Task: estimate the r²SCAN result for tetragonal La$_{2}$Pt$_{3}$AgGe$_{4}$ (lanthanum platinum silver germanide) [P$\bar{4}$m2].
Answer: Fermi-level density of states 0.45 per eV per atom

Q: What does r²SCAN give for tetragonal NiRhSi$_{2}$ (nickel rhodium silicide) [P4mm]?
A: The Fermi-level density of states is 0.30 per eV per atom.

Task: estimate the r²SCAN result for monoclinic Ta$_{2}$Cr$_{3}$B$_{4}$ (tantalum chromium boride) [P2$_{1}$/c].
Answer: Fermi-level density of states 0.49 per eV per atom

Task: estimate the r²SCAN+rVV10 result for tetragonal La$_{2}$CoSb$_{4}$ (lanthanum cobalt antimonide) [P$\bar{4}$m2].
Answer: Fermi-level density of states 0.40 per eV per atom

Task: estimate the r²SCAN result for orthorhombic V-Ru-Ir compound V$_{6}$RuIr$_{5}$ [Cmmm].
Answer: Fermi-level density of states 0.97 per eV per atom

Task: estimate the r²SCAN result for rhombohedral BiCd$_{2}$HfO$_{6}$ (bismuth cadmium hafnium oxide) [R3].
Answer: Fermi-level density of states 0.15 per eV per atom

Q: What does r²SCAN give for orthorhombic Ac-Ga compound AcGa [Cmcm]?
A: The Fermi-level density of states is 0.53 per eV per atom.

Task: estimate the r²SCAN result for orthorhombic Ca-Pd-Pt compound Ca$_{6}$Pd$_{5}$Pt [Cmmm].
Answer: Fermi-level density of states 0.33 per eV per atom